Calculated properties

a mean-field microkinetic model on RPBE//rev-vdW-DF2 (worse than guessing on published processes) gives thermal ALD of Rh on Rh(100) from [RhCl(CO)2]2, then HCOOH (doses: 10 Pa for 2 s then 100 Pa for 10 s, with 5 s purges) (remark: this model missed its lab check; the model has no sink for the precursor's carbon, so any that stays limits growth; unlimited, CVD-like growth from an endless supply of gas) a net growth per cycle (GPC) of Rh at 200 °C of 2.5 atoms/nm², a net growth per cycle (GPC) of Rh at 300 °C of 330 atoms/nm² and a net growth per cycle (GPC) of Rh at 400 °C of 6300 atoms/nm².